First-principles data

surface decomposition of COOH* to CO2* + H* on the Si termination of CoSi2(111) by harmonic transition-state theory on RPBE//rev-vdW-DF2 -> decadic logarithm of the forward rate coefficient in s⁻¹ at 200 °C 3.4, decadic logarithm of the forward rate coefficient in s⁻¹ at 300 °C 5.1, decadic logarithm of the forward rate coefficient in s⁻¹ at 400 °C 6.3, common logarithm of the rate constant of the back reaction in s⁻¹ per site, at 300 °C and unit coverages 2.1